First-principles data

crystal & space group & functional & remark & highest phonon wavenumber at q = 0 (without LO–TO splitting) [1/cm] \\
\hline
Cs$_2$GeCl$_5$Br & #107 & vdW-DF2 & without LO-TO splitting & 249 \\